Compound & Space group & System & Functional & Remark & Substitution energy [eV] \\
\hline
ZrNbMoN$_3$ & P$\bar{3}$m1 & titanium-on-molybdenum substitution (Ti$_{Mo}$), 1/8 substitution & r2SCAN+D3(BJ) & - & -3.78 \\
Ag2CuPSe4 & I-4 & As substituting for P, 1 in 5 & r2SCAN+SOC & - & 0.26 \\
orthorhombic perovskite SrZrO$_3$ & Pnma & hafnium-on-strontium substitution (Hf$_{Sr}$), 1/8 substitution & GAM & doubtful: it includes the strain energy of another functional's geometry & 4.46 \\
double perovskite Sr$_2$AlNbO$_6$ & - & scandium-on-niobium substitution (Sc$_{Nb}$), 1/4 substitution & DFT-PBEsol & doubtful & 3.12 \\
Zr$_2$NiZn$_3$ & P6$_3$/mmc & tantalum-on-zirconium substitution (Ta$_{Zr}$), 1/12 substitution & r2SCAN+SOC & - & 0.90 \\
Sc$_3$In$_2$Al & P4/mmm & cadmium-on-indium substitution (Cd$_{In}$), 1/8 substitution & rVV10 & doubtful: it includes the strain energy of another functional's geometry & 0.20 \\
Sc$_3$Ir$_2$Ni & P$\bar{3}$m1 & ruthenium-on-iridium substitution (Ru$_{Ir}$) (site 2 of 3), 1/12 substitution & DFT-PBEsol & - & 0.66 \\
CoSn2 & I4/mcm & Fe substituting for Co, 1 in 8 & DFT-PBEsol & - & 0.35 \\
simple hexagonal graphite (C) & - & substitutional boron dopant (B$_{C}$), 1/36 substitution & MS-PBEl & doubtful: it includes the strain energy of another functional's geometry & 1.04 \\
Ti$_5$Hf$_2$C$_2$N$_5$ & P$\bar{1}$ & sulfur-on-nitrogen substitution (S$_{N}$) (next to 6 Ti), 1/10 substitution & MACE-MPA-0 (machine-learned potential) & - & 1.85 \\
L12 Fe3Pt & Pm-3m & Sn substituting for Fe, 1 in 24 & DFT-r2SCAN & doubtful: the cells may differ in a second way, such as a distortion that only some of them made, so their differences needn't come from the stated change & 0.01 \\
RbKSn$_2$Bi$_2$ & P3m1 & tellurium-on-bismuth substitution (Te$_{Bi}$) (site 2 of 2), 1/8 substitution & mBEEF & doubtful: it includes the strain energy of another functional's geometry & -0.25 \\
SrCuSF & P4/nmm & bromine-on-fluorine substitution (Br$_{F}$), 1/8 substitution & r2SCAN+D3(BJ)-ATM & - & 4.91 \\
MnNi$_7$ & Fm$\bar{3}$m & titanium-on-manganese substitution (Ti$_{Mn}$), 1/4 substitution & MACE-MPA-0 (machine-learned potential) & - & -1.08 \\
Ba2IrCu & R3m & Pt substituting for Cu, 1 in 7 & DFT-r2SCAN & - & -1.13 \\
BaNb2O6 & Pbam & Ru substituting for Nb, 1 in 8 & DFT-HSE06 & - & 7.11 \\
NbSn$_4$S$_8$Se$_2$ & P$\bar{3}$m1 & bromine-on-selenium substitution (Br$_{Se}$), 1/6 substitution & r2SCAN+D3(BJ) & doubtful: the cells may differ in a second way, such as a distortion that only some of them made, so their differences needn't come from the stated change & -0.26 \\
V$_3$Mo$_5$ & P4/mmm & titanium-on-vanadium substitution (Ti$_{V}$) (site 1 of 2), 1/12 substitution & PET-MAD-S 1.6 (machine-learned potential) & - & -0.05 \\
A15 Cr$_3$Ge & - & cadmium-on-chromium substitution (Cd$_{Cr}$), 1/24 substitution & DFT-r2SCAN & doubtful: it includes the strain energy of another functional's geometry & 2.81 \\
Hf$_4$FePt & P4/mcc & aluminum-on-iron substitution (Al$_{Fe}$), 1/4 substitution & DFT-PBEsol & - & 0.49 \\
two-layer pseudowollastonite (CaSiO$_3$) & - & magnesium-on-calcium substitution (Mg$_{Ca}$) (site 2 of 2), 1/6 substitution & DFT-r2SCAN & - & 1.90 \\
ScZrP$_2$ & P4/mmm & antimony-on-phosphorus substitution (Sb$_{P}$) (next to 2 Sc and 4 Zr), 1/16 substitution & DFT-PBEsol & - & 1.99 \\
B1 CdS & - & selenium-on-cadmium substitution (Se$_{Cd}$), 1/27 substitution & vdW-DF3-opt2 & doubtful: it includes the strain energy of another functional's geometry & 2.03 \\
FePt$_6$Cu & P4/mmm & gallium-on-copper substitution (Ga$_{Cu}$), 1/4 substitution & DFT-r2SCAN & doubtful: it includes the strain energy of another functional's geometry & -1.18 \\
NbNi7 & P-6m2 & Au substituting for Ni (site 3 of 3), 1 in 21 & DFT (LDA) & doubtful: it includes the strain energy of another functional's geometry & 0.52 \\
Y3Ag3Al8 & C2/m & Si substituting for Al (5-fold site), 1 in 16 & DFT-HSE06 & - & 0.30 \\
Al$_8$C$_3$N$_4$ & R$\bar{3}$m & tin-on-aluminum substitution (Sn$_{Al}$) (next to 1 C and 3 N), 1/24 substitution & DFT-r2SCAN & doubtful & 3.09 \\
bixbyite In$_2$O$_3$ & - & gold-on-indium substitution (Au$_{In}$) (site 1 of 2), 1/16 substitution & r2SCAN+D3(BJ)-ATM & - & 5.66 \\
ordered Ga$_{0.25}$Al$_{0.75}$As & R3m & lead-on-aluminum substitution (Pb$_{Al}$) (site 4 of 6), 1/18 substitution & PET-OMat-S (machine-learned potential) & - & 1.78 \\
CsKPb2Bi2 & Cm & As substituting for Bi, 1 in 12 & r2SCAN+rVV10 & doubtful: it includes the strain energy of another functional's geometry & 0.07 \\
La$_2$Cu$_2$P$_3$ & P$\bar{1}$ & carbon-on-phosphorus substitution (C$_{P}$) (8-fold site), 1/12 substitution & DFT-PBEsol & - & 3.27 \\
ThZn$_4$ & I4/mmm & aluminum-on-zinc substitution (Al$_{Zn}$) (4-fold site), 1/20 substitution & DFT-PBEsol & - & -0.39 \\